Calculated properties

Crystal; Symmetry; Functional; Vibrational Helmholtz energy A_vib at 50 K [meV per atom]; Vibrational Helmholtz energy A_vib at 100 K [meV per atom]; Vibrational Helmholtz energy A_vib at 200 K [meV per atom]; Vibrational Helmholtz energy A_vib at 298 K [meV per atom]; Vibrational Helmholtz energy A_vib at 600 K [meV per atom]; Vibrational Helmholtz energy A_vib at 1000 K [meV per atom]
BiSiSe3; #148; r2SCAN+rVV10; 30; 24; 0.0; -34; -183; -438
Ag2CdSnTe2Se2; Fmm2; r2SCAN+rVV10; 18; 9; -23; -66; -243; -538
AgPtIrO6; P-31c; r2SCAN; 66; 64; 54; 37; -52; -225
rhombohedral B4C; #166; r2SCAN; 139; 139; 138; 135; 102; 14
LiLa2TaO6; P21/c; r2SCAN; 58; 56; 44; 25; -73; -259
Ag2MnSnS4; Pmn21; r2SCAN; 31; 25; 2; -31; -176; -427
anti-K2NiF4-type K4OBr2; -; r2SCAN+rVV10; 21; 13; -16; -56; -225; -507
NaSmS2; #166; r2SCAN; 32; 28; 10; -19; -150; -383
Ba2Cu2CoO2S2; #139; r2SCAN; 34; 30; 11; -19; -152; -388
Sr2Ca2Bi2O; #139; r2SCAN+rVV10; 26; 20; -3; -38; -188; -447
Al2S3; #9; r2SCAN; 53; 51; 39; 19; -82; -273
VMoO2; #7; r2SCAN+U; 62; 60; 51; 34; -55; -229
LiAlP2S6; C2/c; r2SCAN+rVV10; 53; 51; 40; 20; -81; -271
PdGeSe3; C2/m; r2SCAN+rVV10; 29; 25; 3; -29; -171; -418
Ag3(AsF6)F6; P-1; r2SCAN; 51; 47; 31; 7; -108; -316
Y2GeO5; P21/c; r2SCAN; 67; 65; 56; 40; -46; -216
Ni2TaAl; Fm-3m; r2SCAN; 32; 28; 9; -21; -154; -390
ZnGeP2; P-4m2; r2SCAN; 45; 43; 29; 7; -103; -306
NiFe2(PO4)3; #167; r2SCAN+U; 86; 84; 76; 62; -14; -167
SrCa2Te3; #71; r2SCAN+rVV10; 21; 14; -12; -50; -211; -485
Y2O2(CO3); #63; r2SCAN; 88; 87; 79; 64; -15; -170
ScIn2S4; #74; r2SCAN; 32; 28; 10; -20; -153; -388
Mg3Ta6O11; #164; r2SCAN; 66; 65; 58; 43; -39; -203
TiMnIrSi; #216; r2SCAN; 47; 45; 34; 14; -88; -281
TaMnFeSn; #216; r2SCAN; 31; 28; 10; -19; -150; -383
Ca2PtScO6; P21/c; r2SCAN; 62; 60; 52; 35; -52; -225
ZnNiP2O7; #2; r2SCAN+U; 91; 90; 83; 70; -2; -150
La2B8O15; P2/c; r2SCAN; 117; 117; 113; 104; 52; -64
HgZn(SeCN)4; #82; r2SCAN; 77; 72; 52; 24; -99; -314
MgTiF6; #148; r2SCAN; 59; 57; 46; 28; -67; -249
Mg2SnO4; P4122; r2SCAN; 72; 72; 66; 53; -21; -174
AlCrSnO6; #102; r2SCAN+U; 77; 77; 71; 59; -12; -160